Calculated properties

| Formula | Case | Method | Remark | ΔBE(In 3d5/2) vs. the substrate peak [eV] |
|---|---|---|---|---|
| amorphous InGaZnO4 with 6.9 OH groups/nm² | surface In atom (bonded to 4 O, and to C of the adsorbate; 1.4 Å below the adsorbate-free surface's top heavy atom) beside reacted CO (turned into CHO2 (with OH from the slab, on In and Zn)), areal coverage of 0.86 per square nanometer | HSE06 ΔSCF on r²SCAN+rVV10 geometries | its lab check passed, but had no case like this; one small patch, and a learned potential made the glass; the surface is metastable, as it has a lower form; other products may be lower | 0.68 |